Computed values

triclinic SnCd6Si5P9As3 (No. 1), distant pair | HISS (remark: doubtful: it includes the strain energy of another functional's geometry) | interaction energy of the pair (negative for attraction): -0.037 eV
Sr2TaNb4CO8 (C2), far pair | r2SCAN+SOC (remark: doubtful: it includes the strain energy of another functional's geometry) | interaction energy of the pair (negative for attraction): 0.195 eV
rhombohedral W8LaC9 (No. 160), pair in the close arrangement | BEEF-vdW (remark: doubtful: it includes the strain energy of another functional's geometry) | interaction energy of the pair (negative for attraction): -3.159 eV
ScAg3As2O7N (P1), middle pair | r2SCAN+rVV10 (remark: doubtful: it includes the strain energy of another functional's geometry) | interaction energy of the pair (negative for attraction): -0.443 eV
ZrV9Mo2Si4 (P1), far pair | PET-OMat-S (machine-learned potential) (remark: doubtful: the cells may differ in a second way, such as a distortion that only some of them made, so their differences needn't come from the stated change) | interaction energy of the pair (negative for attraction): -0.535 eV
Mg4Pd9AuP4 (Cmmm), middle pair | HSEsol (remark: doubtful: it includes the strain energy of another functional's geometry) | interaction energy of the pair (negative for attraction): 0.003 eV
Ir4NbSn7 (Immm), close pair | DFT-HSE06 (remark: doubtful: it includes the strain energy of another functional's geometry) | interaction energy of the pair (negative for attraction): 0.195 eV
Pb4Sn4Se2SbTe5 (R3m), middle pair | DFT-r2SCAN (remark: doubtful: the cell may not be fully relaxed) | interaction energy of the pair (negative for attraction): 0.103 eV